Simulation summary

ordered Cs0.25Rb0.75BaAs0.5Sb0.5 (I4mm) by vdW-DF3-opt2 (remark: doubtful: it includes the strain energy of another functional's geometry) → mixing enthalpy with respect to P4mm Cs2Ba2AsSb and P4mm Rb2Ba2AsSb 0.605 meV/atom